DFT results

(10-10) DyAgSi surface (space group P-62m, hexagonal), t_film = 6.0 Å by DFT-PBEsol => surface energy 1.54 J/m2
SrRh2Sn2 (space group P4/nmm) by PET-OMAD-S (machine-learned potential) => lowest optical phonon at the zone centre (negative if imaginary) 40.63 cm⁻¹
ZrTiSi₂Te₂ (space group P4mm, tetragonal) by DFT-PBEsol => calculated band gap 0.00 eV
In₂AlN₂As (space group Imm2, orthorhombic) by r2SCAN+SOC => formation energy -0.38 eV/atom